Computed values

With r²SCAN, we obtain for a (101) slab of tetragonal Ag2 Cd1 Ge1 S4 in I-4 a surface energy of 0.38 J/m². With r²SCAN, we obtain for orthorhombic Pb1 Pd1 Tl1 in Fmmm a density of 12.39 g/cm³, an energy above competing phases of 5 meV/atom, a cohesive energy of 3.18 eV/atom and a states at Fermi level of 0.38 per eV per atom. Calculations on rhombohedral C3 N1 Y8 in R-3m with optB86b-vdW yield a density of 4.80 g/cm³. With r2SCAN+rVV10, we obtain for a (100) slab of tetragonal Nd1 Sb2 Th1 in I41/amd a surface energy of 0.78 J/m².